## Zn₂SnSe₄ in I-42m, tetragonal
hybrid DFT (HSE06) results
net spin moment: 0.00 μ_B/atom

## Ca2MnAl3 in P63/mmc
DFT (r2SCAN) results
formation energy from the elements: -0.33 eV atom⁻¹